According to r²SCAN+rVV10, monoclinic FePdSe4 (#12) (↑↑ spin arrangement) has a largest single-site spin moment (m_max) of 2.573 Bohr magnetons.

At the GAM level, monoclinic Na3CrH6 (#12) shows a largest single-site spin moment (m_max) of 3.125 Bohr magnetons.

According to DFT (r2SCAN), rhombohedral NiAg2Mn2O6 (#146) (pressure: 6 GPa) has a largest single-site spin moment (m_max) of 2.821 Bohr magnetons.

At the hybrid DFT (HSE06) level, rhombohedral Sr3NiPtO6 (#167) shows a largest single-site spin moment (m_max) of 1.708 Bohr magnetons.

According to DFT (r2SCAN), orthorhombic Ca2MnO3 (#71) (+2.4% [010] uniaxial strain) has a largest single-site spin moment (m_max) of 4.497 Bohr magnetons, an E(ε) − E(0) of 3.936 meV/atom and a uniaxial stress (tension positive) of 4.152 GPa.

At the hybrid DFT (HSE06) level, trigonal KCrOsO6 (#149) shows a largest single-site spin moment (m_max) of 2.628 Bohr magnetons.

At the r²SCANh level, rhombohedral OsTlBr6 (#166) shows a largest single-site spin moment (m_max) of 2.099 Bohr magnetons.

At the PBEsol+U level, triclinic V2AgO6 (#2) shows a largest single-site spin moment (m_max) of 0.407 Bohr magnetons.

According to rSCAN, monoclinic AgCrP2S6 (#13) (remark: not the ground state) has a largest single-site spin moment (m_max) of 3.020 Bohr magnetons.

At the N12 level, hexagonal CsVCl3 (#194) (remark: doubtful: the run may have ended in a false, metastable or unconverged electronic or spin state) shows a largest single-site spin moment (m_max) of 1.948 Bohr magnetons. In the lab, CsVCl3 (P63/mmc) shows an ordered moment of 1.9 μB (CsNiCl3 type, single crystal, for V, extrapolated to 0 K).

According to r²SCAN-L, trigonal BaFeCoO6 (#149) (pressure: 1.5 GPa) has a largest single-site spin moment (m_max) of 2.055 Bohr magnetons.

According to HISS, tetragonal Ca2NiO3Br (#129) has a largest single-site spin moment (m_max) of 0.797 Bohr magnetons.

At the r²SCAN+rVV10 level, Ge2MnSe4 (C2/m) (spins parallel) shows a largest single-site spin moment (m_max) of 3.689 Bohr magnetons.

At the DFT (r2SCAN) level, rhombohedral Pr2PdZnO6 (#148) shows a largest single-site spin moment (m_max) of 1.815 Bohr magnetons.

According to DFT-PBEsol, MnGeO3 (Cmcm) (remark: not the ground state) has a largest single-site spin moment (m_max) of 4.447 Bohr magnetons. Experimentally, MnGeO3 (orthopyroxene (enstatite type), Pbca) has an ordered moment of 4.27 μB (for Mn, 1.1 K, second Mn sublattice, neutron diffraction).

At the DFT (r2SCAN) level, cubic CdCo3V4O12 (#204) shows a largest single-site spin moment (m_max) of 2.475 Bohr magnetons.

At the hybrid DFT (HSE06) level, orthorhombic SrCo2O3 (#65) ([001], [010] shear strain component = +3.38%) (remark: doubtful) shows a largest single-site spin moment (m_max) of 0.935 Bohr magnetons.

At the PBEsol+U level, a sheet of AmOCl shows a largest single-site spin moment (m_max) of 6.117 Bohr magnetons.

At the r²SCAN+rVV10 level, Ba2MnGa2O6 (R-3m) shows a largest single-site spin moment (m_max) of 2.961 Bohr magnetons.

According to hybrid DFT (HSE06), tetragonal Co7CuN2 (#123) has a largest single-site spin moment (m_max) of 2.038 Bohr magnetons.

According to MS-PBEl, monoclinic MoPO5 (#15) (pressure: 4 GPa) has a largest single-site spin moment (m_max) of 0.941 Bohr magnetons.

At the hybrid DFT (HSE06) level, rhombohedral NdMgPO (#166) (-0.8% equibiaxial strain in (11-20)) shows a largest single-site spin moment (m_max) of 2.822 Bohr magnetons.

According to DFT (LDA), monoclinic AgCrTe2 (#8) (remark: not the ground state) has a largest single-site spin moment (m_max) of 3.245 Bohr magnetons.

At the optB88-vdW+U level, triclinic Fe3As2O8 (#2) shows a largest single-site spin moment (m_max) of 3.746 Bohr magnetons.

According to DFT (r2SCAN), rhombohedral CsOsF6 (#166) (-0.5% [1-100] uniaxial strain) has a largest single-site spin moment (m_max) of 2.286 Bohr magnetons, an E(ε) − E(0) of 0.146 meV/atom and a uniaxial stress (tension positive) of -0.170 GPa.

At the hybrid DFT (HSE06) level, monoclinic MnV2O2F8 (#12) (pressure: 1 GPa) shows a largest single-site spin moment (m_max) of 4.600 Bohr magnetons.

At the DFT (LDA) level, UNI (P4/nmm) shows a largest single-site spin moment (m_max) of 1.785 Bohr magnetons.

At the r²SCAN50 level, orthorhombic MnZnF4 (#30) (remark: not the ground state) shows a largest single-site spin moment (m_max) of 4.488 Bohr magnetons and an energy relative to the P-1 phase of -1.28 meV/atom.

At the r²SCAN+rVV10 level, monoclinic Sr2FeCuO4 (#12) (pressure: 4.5 GPa) shows a largest single-site spin moment (m_max) of 2.595 Bohr magnetons.

According to rev-vdW-DF2, hexagonal MnS2 (#186) (↑↑↓↓ spin order) has a largest single-site spin moment (m_max) of 2.720 Bohr magnetons, an E − E(FM start) of -2.238 meV per Mn atom and an electronic density of states near the Fermi level (within about 0.4 eV) of 0.465 states/eV per atom. Measurements on MnS2 (Pa-3) find an ordered moment of 5 μB (for Mn, 4.2 K).

At the HLE17 level, tetragonal NdSH (#129) shows a largest single-site spin moment (m_max) of 2.971 Bohr magnetons.

According to HSE06+D3(BJ), hexagonal VSe2 (#186) has a largest single-site spin moment (m_max) of 1.282 Bohr magnetons.